the aqueous oxidation of the Si-Si bond of SiH(SiH3)(OH)-SiH3 (a cluster model of silicon) by H2SO5, 3 further explicit waters, etchant at 1 mol/L, its parts already together, multistep oxidation; LC-ωPBE-D3(BJ)/SMD//B3LYP-D4 (remark: this method missed its lab check); G_rel of the reactant complex (RC) at 25 °C, with the infinitely separated reactants set to zero 14.3 kJ/mol; activation free energy ΔG‡ from the isolated reactants to TS1 at 25 °C (H transfer with formation of the Si-O bond) 66.6 kJ/mol; ΔG of the adduct intermediate with respect to the separate reactants at 25 °C 40.2 kJ/mol; Gibbs energy of the second transition state relative to the separated reactants (2 Si-O bonds form, Si-Si breaks, O-O breaks and H transfer, 25 °C) 110.3 kJ/mol; Gibbs energy ΔG of the post-reactive complex relative to the reactants at infinite separation (25 °C) -513.5 kJ/mol
otherwise H-terminated Si(111), band of the bend of SiH bonded to three Si (2 modes per cell) at the reacting site after the step Si2H6(g) → Si2H5* + H* (at two neighbouring top atoms (bare Si and bare Si)), 1.2 nm² cell; rev-vdW-DF2 (remark: not checked against measurements; the product may have lower forms); infrared band strength per cell for out-of-plane polarisation 0.3 km/mol
Al(hfac)I adsorbed on Al/Cu-terminated η2-CuAl(001) (axes b < c < a), hfac: hexafluoroacetylacetonate; rev-vdW-DF2 (remark: this method missed its lab check); energy of formation with respect to Al(s), HI(g), H2O(g), CH4(g), HF(g) and H2(g) 4.22 eV
a shorted capacitor of wurtzite Al0.86Sc0.14N (0001) between W-ended WN(0001) electrodes, 8 cation planes thick, ordered alloy with zigzag chains of the rarer cation, NiAs-type WN strained to fit the film, abrupt single-domain model, planes counted from the interface that the polarization points away from; r2SCAN+rVV10 (remark: not checked against measurements); plane-resolved DOS at E = EF in cation plane no. 1 0.016 per eV per cation; plane-resolved DOS at E = EF in cation plane no. 2 0.0013 per eV per cation; plane-resolved DOS at E = EF in cation plane no. 3 0.00014 per eV per cation; plane-resolved DOS at E = EF in cation plane no. 4 2.6e-05 per eV per cation; plane-resolved DOS at E = EF in cation plane no. 5 0.00014 per eV per cation; plane-resolved DOS at E = EF in cation plane no. 6 0.00077 per eV per cation
isolated Co adatom on a pseudomorphic Zn monolayer on Cu(100); GGA-PBEsol (remark: not checked against measurements; the adatom is metastable, as it's lower once it enters or rearranges the surface; the adatom is partly embedded, or the surface buckles under it; the added element's arrangement is assumed); hopping barrier along the easiest diffusion direction 0.564 eV; surface exchange barrier 0.562 eV
InMe3 adsorbed on fluorinated wurtzite ZnO(0001), with 5.6 bridging F per nm², coverage 0.92 per nm², reacted: split into InC2H6 (on F) and CH3 (on Zn), 1 In-C bond opened; rev-vdW-DF2//r2SCAN+rVV10 (remark: not checked against measurements; the slab has an unscreened polarization field; other products may be lower); energy of reactive adsorption from the gas phase, negative for exothermic adsorption -1.90 eV
Al(CH3)3 on acac-precovered Ru(0001) (2.5 acac/nm²), 1.59 nm² cell, acac: acetylacetonate; r2SCAN+rVV10//rev-vdW-DF2 (remark: the same calculation in rev-vdW-DF2 missed its lab check on clean surfaces; an adsorbed state may be short-lived); ΔE_ads (negative for stable adsorption) -1.23 eV
In on Hf's site near the interface of amorphous HfO2 on amorphous In2O3, 1.3 Å into the amorphous HfO2 from interface 1, at a site bonded to 6 O; TASK (remark: one site in one model; a metastable level in HSE06; not converged with the cell's size; the same calculation in HSE06 missed its lab check); thermodynamic transition level ε(0/-1) relative to the valence band maximum of amorphous In2O3 0.35 eV
Sb_Ir in a-Ir45Ta55, mean over sites; RPBE on r2SCAN geometries (remark: not checked against measurements; a learned potential made the glass; only 2 sites gave a value; sites were chosen for an easy hop of the host's atom); defect-pair binding energy with a neighbouring V_Ir (positive: attractive, negative: repulsive) 0.30 eV; Em (hop into adjacent Ir vacancy) 0.33 eV
the aqueous equilibrium [Mn(C2H4NO2)(H2O)4]⁺ + C2H4NO2⁻ ⇌ [Mn(C2H4NO2)2(H2O)2] + 2 H2O, ligand, in any protonation state: glycinate; LC-ωPBE-D3(BJ)/SMD//B3LYP-D4 with no outer waters (remark: the same calculation in ωB97M-V/SMD missed its lab check; the method's mean absolute error on like measurements is 10.4 log units); log10 of the stability constant at 25 °C 9.9
α-aluminum oxide, Cl-Zr pair (Cl_O–Zr_Al), charge 0, spin 1, about C1 symmetry, nucleus: Cl with 3 Al at 2.11 to 2.26 Å and 1 Zr at 2.35 Å, part of the defect, 2.35 Å from the atom with the most spin; HSE06 (remark: the ground state is unsure); CQ(³⁵Cl) 16.7 MHz; quadrupolar asymmetry parameter ηQ 0.82; Voronoi spin population of the atom 0.129 electrons; s-orbital spin population in the atom's PAW sphere -0.001 electrons; p contribution to the site's PAW-sphere spin magnetisation -0.004 electrons; integrated d spin density inside the atomic PAW sphere 0.053 electrons
cubic Sc2O3 (Ia-3), F on O's site next to F on O's site, in its lowest form at each charge; HSE06 (remark: the supercell may bias an open shell's anisotropy; not checked against measurements); thermodynamic transition level ε(0/-1) relative to the valence band maximum at a hydrostatic volumetric strain of -1.5% 5.445 eV; thermodynamic transition level ε(0/-1) relative to the valence band maximum at a hydrostatic volumetric strain of +1.5% 5.363 eV; (0/-1) transition level above the valence band maximum under -2% biaxial (001) in-plane strain, for the lowest-energy orientation 5.426 eV; (0/-1) transition level above the valence band maximum under +2% biaxial (001) in-plane strain, for the lowest-energy orientation 5.259 eV; (0/-1) charge transition level above the VBM at -1% strain under uniaxial stress along [110], most favorable defect orientation 5.397 eV; (0/-1) charge transition level above the VBM at +1% strain under uniaxial stress along [110], most favorable defect orientation 5.370 eV